First-principles data

PBE predicts that AlBAs$_2$ [R3m] has a lattice constant a of 3.720 Å, a lattice constant c of 18.73 Å, a density of 4.162 g/cm³, a mean distance to the nearest neighbour of 2.200 Å and a shortest distance between two atoms of 2.090 Å.